First-principles data

- 1,3-dimethylimidazol-2-ylidene adsorbed on amorphous HfO2 with 6.7 OH per nm², coverage 0.84 per nm², intact: r2SCAN+rVV10 (remark: one small patch, and a learned potential made the glass) deformation energy of the surface 0.45 eV, deformation energy of the adsorbate 0.06 eV, interaction energy of the deformed adsorbate and surface -2.23 eV, nonlocal dispersion term of the adsorption energy -0.53 eV
- Ta(NtBu)(NEt2)3 adsorbed on β-Si3N4(0001) with 6.0 OH and 6.0 NH per nm², coverage 0.67 per nm², intact: r2SCAN+rVV10 (remark: the surface is metastable, as it has a lower form; at best metastable, as a reacted form is lower in r2SCAN+rVV10) deformation energy of the surface 0.41 eV, deformation energy of the adsorbate 0.22 eV, interaction energy of the deformed adsorbate and surface -1.82 eV, nonlocal dispersion term of the adsorption energy -0.81 eV
- CF4 on an initially clean (100) surface of Si0.5Ge0.5 with tilted (buckled) dimers in a p(2×2) arrangement, coverage 0.82 per nm², intact: r2SCAN+rVV10 (remark: one random arrangement of the alloy) deformation energy of the surface 0.00 eV, deformation energy of the adsorbate 0.00 eV, interaction energy of the deformed adsorbate and surface -0.23 eV, nonlocal dispersion term of the adsorption energy -0.16 eV, zero-point energy change on adsorption 0.01 eV, highest harmonic wavenumber of the adsorbate 1248 cm-1
- Ti(OEt)4 adsorbed on hydroxylated α-Al2O3(0001), with 15.3 bridging OH per nm², coverage 0.73 per nm², intact: r2SCAN+rVV10 deformation energy of the surface 0.45 eV, deformation energy of the adsorbate 0.71 eV, interaction energy of the deformed adsorbate and surface -2.77 eV, nonlocal dispersion term of the adsorption energy -0.74 eV
- adsorbed Cl2 on CH3-terminated amorphous SiO2, with 4.1 CH3 per nm² bonded to surface Si, coverage 0.69 per nm², intact: r2SCAN+rVV10 (remark: one small patch, and a learned potential made the glass; at best metastable, as a reacted form is lower in r2SCAN+rVV10) deformation energy of the surface 0.01 eV, deformation energy of the adsorbate 0.00 eV, interaction energy of the deformed adsorbate and surface -0.40 eV, nonlocal dispersion term of the adsorption energy -0.22 eV, zero-point energy change on adsorption 0.02 eV, highest harmonic wavenumber of the adsorbate 523 cm-1
- HF on the pristine TiO2-terminated (001) surface of tetragonal SrTiO3, coverage 0.83 per nm², intact: r2SCAN+rVV10 (remark: the real surface's reconstruction is left out; at best metastable, as a reacted form is lower in r2SCAN+rVV10) deformation energy of the surface 0.08 eV, deformation energy of the adsorbate 0.05 eV, interaction energy of the deformed adsorbate and surface -0.68 eV, nonlocal dispersion term of the adsorption energy -0.08 eV, zero-point energy change on adsorption 0.07 eV, highest harmonic wavenumber of the adsorbate 3213 cm-1
- CF4 on the fully Si–CH3 terminated Si(111) surface, coverage 0.87 per nm², intact: r2SCAN+rVV10 deformation energy of the surface 0.00 eV, deformation energy of the adsorbate 0.00 eV, interaction energy of the deformed adsorbate and surface -0.16 eV, nonlocal dispersion term of the adsorption energy -0.11 eV, zero-point energy change on adsorption 0.01 eV, highest harmonic wavenumber of the adsorbate 1240 cm-1
- atomic Cl adsorbed on fluorinated bixbyite Y2O3(111), with 3.1 bridging F per nm², coverage 0.52 per nm²: r2SCAN+rVV10 (remark: a self-trapped state could be lower; the gap nearly closes, so it's sensitive to the cell and method) deformation energy of the surface 0.88 eV, interaction energy of the deformed adsorbate and surface -3.08 eV, nonlocal dispersion term of the adsorption energy -0.15 eV, zero-point energy change on adsorption 0.03 eV, highest harmonic wavenumber of the adsorbate 213 cm-1
- atomic Cl adsorbed on Ge(111), with one H on each top Ge atom, coverage 0.80 per nm²: r2SCAN+rVV10 (remark: at best metastable, as a reacted form is lower in r2SCAN+rVV10; a bond of the surface opens) deformation energy of the surface 2.00 eV, interaction energy of the deformed adsorbate and surface -3.43 eV, nonlocal dispersion term of the adsorption energy -0.12 eV, zero-point energy change on adsorption 0.03 eV, highest harmonic wavenumber of the adsorbate 357 cm-1
- SiMe3Cl adsorbed on a free monolayer of MoS2, with one top S in 16 missing, coverage 0.72 per nm², intact: r2SCAN+rVV10 deformation energy of the surface 0.00 eV, deformation energy of the adsorbate 0.01 eV, interaction energy of the deformed adsorbate and surface -0.45 eV, nonlocal dispersion term of the adsorption energy -0.32 eV
- PH3 adsorption complex on clean Mo(110), coverage 0.89 per nm², intact: r2SCAN+rVV10 (remark: at best metastable, as a reacted form is lower in r2SCAN+rVV10) deformation energy of the surface 0.05 eV, deformation energy of the adsorbate 0.12 eV, interaction energy of the deformed adsorbate and surface -0.69 eV, nonlocal dispersion term of the adsorption energy -0.22 eV, zero-point energy change on adsorption -0.04 eV, highest harmonic wavenumber of the adsorbate 2338 cm-1
- NH2/a-InGaZnO4, clean amorphous surface, coverage 0.86 per nm², intact: r2SCAN+rVV10 (remark: the gap nearly closes, so it's sensitive to the cell and method; one small patch, and a learned potential made the glass) deformation energy of the surface 1.96 eV, deformation energy of the adsorbate 0.01 eV, interaction energy of the deformed adsorbate and surface -3.44 eV, nonlocal dispersion term of the adsorption energy -0.10 eV, zero-point energy change on adsorption 0.21 eV, highest harmonic wavenumber of the adsorbate 3538 cm-1
- BF3 adsorbed on fluorinated wurtzite ZnO(10-10), with 11.9 F per nm², coverage 0.75 per nm², intact: r2SCAN+rVV10 (remark: the surface is metastable, as it has a lower form) deformation energy of the surface 0.80 eV, deformation energy of the adsorbate 1.68 eV, interaction energy of the deformed adsorbate and surface -3.79 eV, nonlocal dispersion term of the adsorption energy -0.30 eV, zero-point energy change on adsorption 0.04 eV, highest harmonic wavenumber of the adsorbate 1173 cm-1
- AlMe3 adsorbed on bare anatase TiO2(101), coverage 0.86 per nm², intact: r2SCAN+rVV10 deformation energy of the surface 0.55 eV, deformation energy of the adsorbate 0.92 eV, interaction energy of the deformed adsorbate and surface -3.12 eV, nonlocal dispersion term of the adsorption energy -0.37 eV
- WOCl4 adsorbed on bare RuAl(110), coverage 1.00 per nm², intact: r2SCAN+rVV10 (remark: at best metastable, as a reacted form is lower in r2SCAN+rVV10) deformation energy of the surface 0.61 eV, deformation energy of the adsorbate 2.93 eV, interaction energy of the deformed adsorbate and surface -7.06 eV, nonlocal dispersion term of the adsorption energy -0.73 eV, zero-point energy change on adsorption 0.00 eV, highest harmonic wavenumber of the adsorbate 714 cm-1
- H2O2 adsorbed on bare AlN(10-10), coverage 1.08 per nm², intact: r2SCAN+rVV10 (remark: at best metastable, as a reacted form is lower in r2SCAN+rVV10) deformation energy of the surface 0.16 eV, deformation energy of the adsorbate 0.34 eV, interaction energy of the deformed adsorbate and surface -2.38 eV, nonlocal dispersion term of the adsorption energy -0.16 eV, zero-point energy change on adsorption 0.01 eV, highest harmonic wavenumber of the adsorbate 3750 cm-1
- H2O2 adsorbed on TiN(111), with a full layer of NH in the places of the next N, coverage 1.08 per nm², intact: r2SCAN+rVV10 (remark: an idealized termination; at best metastable, as a reacted form is lower in r2SCAN+rVV10) deformation energy of the surface 0.08 eV, deformation energy of the adsorbate 0.01 eV, interaction energy of the deformed adsorbate and surface -0.58 eV, nonlocal dispersion term of the adsorption energy -0.14 eV, zero-point energy change on adsorption 0.04 eV, highest harmonic wavenumber of the adsorbate 3751 cm-1
- MoO2Cl2 on the bare GaAs(110) surface, coverage 0.74 per nm², intact: r2SCAN+rVV10 deformation energy of the surface 0.52 eV, deformation energy of the adsorbate 1.12 eV, interaction energy of the deformed adsorbate and surface -3.08 eV, nonlocal dispersion term of the adsorption energy -0.39 eV, zero-point energy change on adsorption 0.01 eV, highest harmonic wavenumber of the adsorbate 883 cm-1
- CF2 adsorbed on bare Pd(111), coverage 0.95 per nm², intact: r2SCAN+rVV10 deformation energy of the surface 0.11 eV, deformation energy of the adsorbate 0.06 eV, interaction energy of the deformed adsorbate and surface -3.05 eV, nonlocal dispersion term of the adsorption energy -0.23 eV, zero-point energy change on adsorption 0.07 eV, highest harmonic wavenumber of the adsorbate 1059 cm-1
- H2S on fluorinated bixbyite In2O3(111) (10.1 F/nm²), coverage 0.56 per nm², intact: r2SCAN+rVV10 (remark: one of several forms of this termination; a bond of the surface opens) deformation energy of the surface 0.53 eV, deformation energy of the adsorbate 0.04 eV, interaction energy of the deformed adsorbate and surface -1.73 eV, nonlocal dispersion term of the adsorption energy -0.21 eV, zero-point energy change on adsorption 0.09 eV, highest harmonic wavenumber of the adsorbate 2612 cm-1
- SiH3Cl/H(1 ML, fcc)/Ru(0001), coverage 0.99 per nm², intact: r2SCAN+rVV10 deformation energy of the surface 0.00 eV, deformation energy of the adsorbate 0.00 eV, interaction energy of the deformed adsorbate and surface -0.31 eV, nonlocal dispersion term of the adsorption energy -0.23 eV, zero-point energy change on adsorption 0.01 eV, highest harmonic wavenumber of the adsorbate 2251 cm-1
- NH on clean C54-TiSi2(001), coverage 0.64 per nm², intact: r2SCAN+rVV10 (remark: the thin slab distorts; the surface is metastable, as it has a lower form) deformation energy of the surface 0.18 eV, deformation energy of the adsorbate 0.02 eV, interaction energy of the deformed adsorbate and surface -5.79 eV, nonlocal dispersion term of the adsorption energy -0.13 eV, zero-point energy change on adsorption 0.19 eV, highest harmonic wavenumber of the adsorbate 3484 cm-1
- EtOH/Cu(100) (clean surface), coverage 0.99 per nm², intact: r2SCAN+rVV10 deformation energy of the surface 0.04 eV, deformation energy of the adsorbate 0.02 eV, interaction energy of the deformed adsorbate and surface -0.79 eV, nonlocal dispersion term of the adsorption energy -0.27 eV
- tBuNH2 adsorbed on bare NiSi(010), in the setting Pnma, whose b is the shortest axis, coverage 0.89 per nm², intact: r2SCAN+rVV10 (remark: the thin slab distorts; the surface is metastable, as it has a lower form) deformation energy of the surface 0.05 eV, deformation energy of the adsorbate 0.09 eV, interaction energy of the deformed adsorbate and surface -1.97 eV, nonlocal dispersion term of the adsorption energy -0.43 eV